compound	system	functional	remark	result
a free-standing (001) film of 6 cation layers cut from polar orthorhombic (Pca21) Hf0.5Zr0.5O2	polar axis c, Hf and Zr in alternate planes, 1×2 cell, with 2 × (OH⁻ added on the positive face and H⁺ added on the negative face), doped with 1 La for Hf and 1 F for O per 53 Å² cell, dopants in the outermost cation layer at the polarization's negative face	r2SCAN+rVV10	not checked against measurements	dopant-induced mean bond-vector change of cation layer 1 (layers counted from the polarization's positive face) 0.00 Å; dopant-induced mean bond-vector change of cation layer 2 (layers counted from the polarization's positive face) 0.01 Å; dopant-induced mean bond-vector change of cation layer 3 (layers counted from the polarization's positive face) 0.02 Å; dopant-induced mean bond-vector change of cation layer 4 (layers counted from the polarization's positive face) 0.05 Å; dopant-induced mean bond-vector change of cation layer 5 (layers counted from the polarization's positive face) 0.17 Å; dopant-induced mean bond-vector change of cation layer 6 (layers counted from the polarization's positive face) 0.33 Å
unsupported 6-cation-layer HfO2 (001) slab cleaved from the monoclinic P21/c phase	dopants in the surface cation layer: 1 Ti for Hf in a bare 2×1 cell of 53 Å²	r2SCAN+rVV10	not checked against measurements; includes a lasting rearrangement of the host	mean change on doping in the bond vectors of cation layer 1, counted from the face near the dopants 0.47 Å; mean change on doping in the bond vectors of cation layer 2, counted from the face near the dopants 0.18 Å; mean change on doping in the bond vectors of cation layer 3, counted from the face near the dopants 0.05 Å; mean change on doping in the bond vectors of cation layer 4, counted from the face near the dopants 0.02 Å; mean change on doping in the bond vectors of cation layer 5, counted from the face near the dopants 0.01 Å; mean change on doping in the bond vectors of cation layer 6, counted from the face near the dopants 0.00 Å
free-standing wurtzite (P6_3mc) GaN(10-10) slab with 6 cation layers	2×1 lateral cell (33 Å²), no adsorbates, 1 substitutional In at Ga sites, dopants in the subsurface cation layer	r2SCAN+rVV10	not checked against measurements	mean change on doping in the bond vectors of cation layer 1, counted from the face near the dopants 0.09 Å; mean change on doping in the bond vectors of cation layer 2, counted from the face near the dopants 0.11 Å; mean change on doping in the bond vectors of cation layer 3, counted from the face near the dopants 0.03 Å; mean change on doping in the bond vectors of cation layer 4, counted from the face near the dopants 0.01 Å; mean change on doping in the bond vectors of cation layer 5, counted from the face near the dopants 0.00 Å; mean change on doping in the bond vectors of cation layer 6, counted from the face near the dopants 0.00 Å
unsupported 6-cation-layer HfO2 (001) slab cleaved from the monoclinic P21/c phase	2×1 cell, bare, 2 Dy on Hf sites and 1 O vacancy per 53 Å² cell, dopants in the middle layers	r2SCAN+rVV10	not checked against measurements	mean change on doping in the bond vectors of cation layer 1, counted from the surface, mean of both faces 0.06 Å; mean change on doping in the bond vectors of cation layer 2, counted from the surface, mean of both faces 0.11 Å; mean change on doping in the bond vectors of cation layer 3, counted from the surface, mean of both faces 0.31 Å
a free-standing (101) film of 6 cation layers cut from anatase (I41/amd) TiO2	2×1 cell, bare, doped with 2 La for Ti and 1 O vacancy per 39 Å² cell, dopants in the outermost cation layer	r2SCAN+rVV10	not checked against measurements	mean change on doping in the bond vectors of cation layer 1, counted from the face near the dopants 1.25 Å; mean change on doping in the bond vectors of cation layer 2, counted from the face near the dopants 0.22 Å; mean change on doping in the bond vectors of cation layer 3, counted from the face near the dopants 0.09 Å; mean change on doping in the bond vectors of cation layer 4, counted from the face near the dopants 0.04 Å; mean change on doping in the bond vectors of cation layer 5, counted from the face near the dopants 0.02 Å; mean change on doping in the bond vectors of cation layer 6, counted from the face near the dopants 0.01 Å